First-principles data

crystal; case; method; remark; XPS chemical shift of Co 2p3/2 from the substrate component [eV]
clean Co(0001) surface; "surface Co atom (bonded to H and 9 Co, and to Si of the adsorbate; 0.1 Å above the adsorbate-free surface's top heavy atom; one of 6 alike) beside intact adsorbed trisilylamine, coverage 1.19 per nm²"; PBEsol ΔSCF on r2SCAN+rVV10 geometries; "its lab check passed, but had no case like this; at best metastable, as a reacted form is lower; about the mean of a spin-split line"; 0.01